formula & space group & method & remark & result \\
\hline
BaY2O2 & I4/mmm, #139 & r2SCAN+rVV10 & metallic, and in good metals electrons carry most of the heat & bulk/shear modulus ratio 1.92; longitudinal sound velocity vL 3.90 km s⁻¹; S-wave velocity VS 2.16 km s⁻¹; average elastic wave velocity vm 2.41 km s⁻¹; θD 234 K; theoretical minimum κL 0.49 W m-1 K-1 \\
C22H38O6 & P1, #1 & HSE06 & - & theoretical bandgap energy 5.26 eV \\
BaAu4In2 & I4/mmm & r²SCAN & - & n(In 5p) per atom summed over filled states 2.4; occupied In 5p band center relative to the Fermi level -3.83 eV \\
Hf6CoRu5 & Immm, #71 & r²SCAN & - & net magnetization 0.00 Bohr magnetons per atom \\